Computed values

Crystal; Space group; Case; Method; Density of states within about 0.2 eV of the Fermi level [states/eV per atom]
MgNb2Rh3(110) slab; P4/mmm; 8.3 Å film; HSE06 hybrid DFT; 0.551